DFT results

vacuum-separated ZrO2 (111) slab containing 5 cation layers and constructed from the monoclinic structure (space group P21/c), after adsorption of 3 HCl per 49 Å² on each of the two surfaces
functional: one-shot HSE06 on r2SCAN+rVV10 orbitals and geometries
remark: not checked against measurements
surface energy γ (mean of both faces, relative to the crystal and free HCl at 0 K): 0.0 J m⁻²
formation energy relative to monoclinic P21/c bulk and gas-phase HCl at 0 K: 4.2 meV per cation

cubic platinum (Pt) in Fm-3m, (3 3 1) surface plane, vicinal to (111), no surface reconstruction
functional: PBEsol
remark: not checked against measurements
surface energy γ: 2.1 J m⁻²
measured: Pt (Fm-3m): mean surface energy = 2.28 J/m² (polycrystal)